* gas-phase dissociative ionization e⁻ + AsH2(OSiMe3) → AsH(OSiMe3) + H⁺ + 2 e⁻: ωB97M-V//ωB97X-D3(BJ) (remark: not checked against measurements) thermochemical reaction threshold ΔE(0 K) 16.35 eV
* an isolated pair of neutral Pd and W atoms, lowest electronic state found, relative to the separate atoms: scalar-relativistic ωB97M-V (remark: not checked against measurements; lacks spin-orbit coupling, which matters here) two-body interaction energy at 1.1 Å separation 145.0 eV, two-body interaction energy at 1.2 Å separation 89.13 eV, two-body interaction energy at 1.3 Å separation 54.73 eV, two-body interaction energy at 1.4 Å separation 33.26 eV, two-body interaction energy at 1.5 Å separation 19.94 eV, two-body interaction energy at 1.6 Å separation 11.77 eV
* reaction Co(tmeda)Cl2* → Co(CH3N(CH3)CH2CHN(CH3)CH3)Cl2* + H* on Si-terminated CoSi2(111), tmeda: tetramethylethylenediamine: RPBE//rev-vdW-DF2 (remark: the path may rise further; the barrier may be too low, as DFT didn't follow the whole path; only an estimate, as no saddle converged) reaction barrier measured from the adsorbed reactant 2.11 eV, ETS relative to the gas-phase reactant 1.77 eV
* gas-phase reaction CdCl2 → CdCl + Cl: PBE0-D3(BJ) enthalpy of bond dissociation at 298 K 376.0 kJ mol⁻¹, reaction entropy at 298 K and 1 bar 136 J/(mol K)
* β-gallium oxide in C2/m, #12, gallium-site nickel, charge 0, spin 1/2, on the Ga site with 6 O at a mean 2.00 Å, about C1 symmetry, nucleus: Ga with 6 O at 1.90 to 2.12 Å, 3.04 Å from the atom with the most spin: PBEsol on HSE06 geometries ⁶⁹Ga quadrupole coupling constant 13.1 MHz, atomic spin population (Voronoi partitioning) 0.001 electrons
* Al-terminated D023 Al3Zr(101) with a flat, clean surface, cut with its top layer 0.49 Å above the next (Al) layer, termination variant 2, primitive surface cell: r2SCAN (remark: not checked against measurements) proportion of electrons scattered into another band on reflection 0.35
* amorphous In-Ga-Zn oxide (In:Ga:Zn = 2:1:2), In atom (with a share of the trapped electrons; neighbours O at 2.02, 2.11, 2.12 and 2.19 Å; nearest metal Zn at 2.96 Å; 2.21 Å from the defect) at an O vacancy holding one H (charge -1; as H on metal; the missing O was bonded to 3 In and 1 Ga; nearest metals Ga at 1.6 Å, In at 2.2 Å, In at 2.4 Å, In at 2.5 Å and Ga at 3.4 Å): HSE06 on r²SCAN geometries (remark: such values missed their lab check, which had only other elements; a learned potential made the glass; the structure isn't a minimum in HSE06; it may ionize in a larger cell; metals trap two of the electrons, and in HSE06 such forms are almost never as stable as charge +1; the sign means little, as η is near 1) ¹¹⁵In quadrupolar coupling constant C_Q -269 MHz, quadrupolar asymmetry parameter ηQ 0.92
* Pt(111)/a-HfO2/Pt(111), Hf atom (bonded to 7 O at 2.07 to 2.37 Å; 5.5 Å into the amorphous HfO2 from the electrode's outer plane) in a stack: LAK ΔSCF on r²SCAN geometries (remark: atoms' shifts narrowly missed their lab check; one small model of the interface; the stack has a lower, rebuilt form; the shift's zero is unsure by a few tenths of an eV; the frozen core made Hf's shifts 21% too large in test molecules) EB − ⟨EB⟩ for Hf 4f (average taken in amorphous HfO2, 3–5.5 Å from the metal) 0.20 eV
* two-atom system of uncharged He and Rh in free space, lowest electronic state found, the interaction energy over the bare nuclei's repulsion: scalar-relativistic r²SCAN (remark: not checked against measurements) interatomic screening function at 0.3 Å separation 0.185, interatomic screening function at 0.35 Å separation 0.151, interatomic screening function at 0.4 Å separation 0.122, interatomic screening function at 0.45 Å separation 0.0979, interatomic screening function at 0.5 Å separation 0.0791, interatomic screening function at 0.6 Å separation 0.0524
* a-SiO2 with a Si-CH3 coverage of 4.1 nm⁻², reaction MoCl5 → MoCl4* + Cl* (opening one of the surface's Si-O bonds), 1.45 nm² cell: r²SCAN+rVV10 (remark: may include the release of crowding strain; one patch of a glass that a learned potential made; the slab may have a lower form) Mo–O bond length of the newly formed bond in the product 1.80 Å, Cl–Si bond length of the newly formed bond in the product 2.05 Å
* substitution step from [TaO(OH)3(H2O)2] + C4H6O4 to [TaO(C4H5O4)(OH)2(H2O)2] + H2O in water, ligand, in any protonation state: succinate: r²SCAN-D4/SMD//B3LYP-D4 with 12 explicit outer waters (remark: not checked against measurements, and ωB97M-V/SMD's mean absolute error on binding constants is 1.8 log units) decadic logarithm of Keq at 25 °C 1.8
* hexagonal gallium nitride, missing gallium atom complexed with gallium-site germanium, charge -1, spin 1/2, about Cs symmetry, nucleus: N with 3 Ga at 1.85 to 1.86 Å, 3.49 Å from the atom with the most spin, mean of 2 alike: HSE06 net p-electron spin within the atom's projector augmented-wave sphere 0.018 electrons